{"compound": "rhombohedral Bi2InTe4", "space_group": "#166", "system": "(0001)-oriented surface", "method": "RPBE", "ΔE_CO* (RPBE) [eV]": -0.01}
{"compound": "SnSe", "space_group": "Pnma", "method": "HSE06+D3", "total magnetic moment per atom [μB/atom]": 0.00}
{"compound": "cubic O3PbTi", "system": "(210)-oriented surface", "method": "r²SCAN", "surface energy γ [J/m2]": 0.84}
{"compound": "monoclinic N6TaTi5", "space_group": "#12", "system": "(131)-oriented surface", "method": "r²SCAN", "r2SCAN molecular adsorption energy of H2O [eV]": -0.70}